Simulation summary

compound & system & functional & remark & d$_{min}$(O_molecule–H_inhibitor) [Å] & vertical position of the precursor's Mo atom relative to the topmost non-hydrogen atom of the unperturbed layer, positive above [Å] & Bader net charge of the adsorbate [e] \\
\hline
bare TiN(100) & Mo(CO)6 adsorbed on a full inhibitor layer of aniline (bound by aniline → C6H6N* + ½ H2; 4.5 per nm²), less one molecule per cell,, 1.78 nm² cell & r²SCAN+rVV10 & its electronic state is in doubt & 2.46 & 1.8 & -0.05 \\